Computed values

Ca3Al2As4 (Pnnm, no. 58) was studied in DFT (r2SCAN), where its rms displacement along one axis at 0 K (Ca) equals 0.054 Å, its rms displacement along one axis at 0 K (Al) equals 0.052 Å and its rms displacement along one axis at 0 K (As) equals 0.042 Å. triclinic La2W2O9 was studied in DFT (r2SCAN), where its rms displacement along one axis at 0 K (La) equals 0.035 Å, its rms displacement along one axis at 0 K (W) equals 0.028 Å and its rms displacement along one axis at 0 K (O) equals 0.059 Å. Ca3Mg2Cu2As4 (P-3m1) was studied in DFT (r2SCAN), where its rms displacement along one axis at 0 K (Ca) equals 0.053 Å, its rms displacement along one axis at 0 K (Mg) equals 0.056 Å, its rms displacement along one axis at 0 K (Cu) equals 0.048 Å and its rms displacement along one axis at 0 K (As) equals 0.042 Å. Within DFT (r2SCAN), Na5Y4Si4O16F (I-4, no. 82) is found to have a rms displacement along one axis at 0 K (Na) of 0.070 Å, a rms displacement along one axis at 0 K (Y) of 0.035 Å, a rms displacement along one axis at 0 K (Si) of 0.040 Å, a rms displacement along one axis at 0 K (O) of 0.058 Å and a rms displacement along one axis at 0 K (F) of 0.063 Å. FeSbO2F2 (C2/c, no. 15) was studied in r²SCAN+U, where its rms displacement along one axis at 0 K (Fe) equals 0.039 Å, its rms displacement along one axis at 0 K (Sb) equals 0.035 Å, its rms displacement along one axis at 0 K (O) equals 0.057 Å and its rms displacement along one axis at 0 K (F) equals 0.063 Å. ordered ZnTe0.5Se0.5 (P-4m2, no. 115) was studied in r²SCAN+rVV10, where its rms displacement along one axis at 0 K (Zn) equals 0.049 Å, its rms displacement along one axis at 0 K (Te) equals 0.039 Å and its rms displacement along one axis at 0 K (Se) equals 0.043 Å. eta-carbide Mo4Co2C was studied in DFT (r2SCAN), where its rms displacement along one axis at 0 K (Mo) equals 0.033 Å, its rms displacement along one axis at 0 K (Co) equals 0.039 Å and its rms displacement along one axis at 0 K (C) equals 0.051 Å. Within DFT (r2SCAN), Lu4Zr3O12 (P1, no. 1) is found to have a rms displacement along one axis at 0 K (Lu) of 0.029 Å, a rms displacement along one axis at 0 K (Zr) of 0.033 Å and a rms displacement along one axis at 0 K (O) of 0.054 Å. Within r²SCAN+rVV10, Ho2Se3 (holmium(III) selenide) (Fddd, no. 70) is found to have a rms displacement along one axis at 0 K (Ho) of 0.035 Å and a rms displacement along one axis at 0 K (Se) of 0.042 Å. SrSbAsO6 (P312, no. 149) was studied in DFT (r2SCAN), where its rms displacement along one axis at 0 K (Sr) equals 0.041 Å, its rms displacement along one axis at 0 K (Sb) equals 0.030 Å, its rms displacement along one axis at 0 K (As) equals 0.033 Å and its rms displacement along one axis at 0 K (O) equals 0.054 Å. Within r²SCAN+rVV10, BaZnMnTe3 (Cmcm, no. 63) is found to have a rms displacement along one axis at 0 K (Ba) of 0.045 Å, a rms displacement along one axis at 0 K (Zn) of 0.050 Å, a rms displacement along one axis at 0 K (Mn) of 0.058 Å and a rms displacement along one axis at 0 K (Te) of 0.042 Å. tau-boride Zr2Ni21B6 was studied in DFT (r2SCAN), where its rms displacement along one axis at 0 K (Zr) equals 0.035 Å, its rms displacement along one axis at 0 K (Ni) equals 0.039 Å and its rms displacement along one axis at 0 K (B) equals 0.059 Å. K2Sn2Se5 (C2/c, no. 15) was studied in r²SCAN+rVV10, where its rms displacement along one axis at 0 K (K) equals 0.070 Å, its rms displacement along one axis at 0 K (Sn) equals 0.041 Å and its rms displacement along one axis at 0 K (Se) equals 0.049 Å. Within DFT (r2SCAN), InAl2N3 (Cmc21, no. 36) is found to have a rms displacement along one axis at 0 K (In) of 0.033 Å, a rms displacement along one axis at 0 K (Al) of 0.042 Å and a rms displacement along one axis at 0 K (N) of 0.049 Å. Within r²SCAN+U, HfVO4 (P2/c) is found to have a rms displacement along one axis at 0 K (Hf) of 0.027 Å, a rms displacement along one axis at 0 K (V) of 0.036 Å and a rms displacement along one axis at 0 K (O) of 0.052 Å. Ag4SiO4 (silver orthosilicate) (P42/n, no. 86) was studied in DFT (r2SCAN), where its rms displacement along one axis at 0 K (Ag) equals 0.048 Å, its rms displacement along one axis at 0 K (Si) equals 0.045 Å and its rms displacement along one axis at 0 K (O) equals 0.060 Å. MgInAlO4 (P4122, no. 91) was studied in DFT (r2SCAN), where its rms displacement along one axis at 0 K (Mg) equals 0.048 Å, its rms displacement along one axis at 0 K (In) equals 0.032 Å, its rms displacement along one axis at 0 K (Al) equals 0.043 Å and its rms displacement along one axis at 0 K (O) equals 0.051 Å. CoMn3O8 (P63mc) was studied in r²SCAN+U, where its rms displacement along one axis at 0 K (Co) equals 0.033 Å, its rms displacement along one axis at 0 K (Mn) equals 0.034 Å and its rms displacement along one axis at 0 K (O) equals 0.050 Å. ordered Mg0.5Cd0.5O (R-3m, no. 166) was studied in DFT (r2SCAN), where its rms displacement along one axis at 0 K (Mg) equals 0.050 Å, its rms displacement along one axis at 0 K (Cd) equals 0.035 Å and its rms displacement along one axis at 0 K (O) equals 0.055 Å. DyAgTe2 (P-421m) was studied in r²SCAN+rVV10, where its rms displacement along one axis at 0 K (Ag) equals 0.053 Å, its rms displacement along one axis at 0 K (Dy) equals 0.038 Å and its rms displacement along one axis at 0 K (Te) equals 0.040 Å. Within DFT (r2SCAN), LiGaRh4O8 (F-43m, no. 216) is found to have a rms displacement along one axis at 0 K (Li) of 0.082 Å, a rms displacement along one axis at 0 K (Ga) of 0.035 Å, a rms displacement along one axis at 0 K (Rh) of 0.029 Å and a rms displacement along one axis at 0 K (O) of 0.050 Å. Within DFT (r2SCAN), Sr2InSbO6 (P21/c) is found to have a rms displacement along one axis at 0 K (Sr) of 0.041 Å, a rms displacement along one axis at 0 K (In) of 0.031 Å, a rms displacement along one axis at 0 K (Sb) of 0.028 Å and a rms displacement along one axis at 0 K (O) of 0.059 Å. Within DFT (r2SCAN), NbAs (niobium arsenide) (P-6m2, no. 187) is found to have a rms displacement along one axis at 0 K (Nb) of 0.032 Å and a rms displacement along one axis at 0 K (As) of 0.035 Å. Within DFT (r2SCAN), alpha-PbO2-type titanium dioxide is found to have a rms displacement along one axis at 0 K (Ti) of 0.040 Å and a rms displacement along one axis at 0 K (O) of 0.053 Å.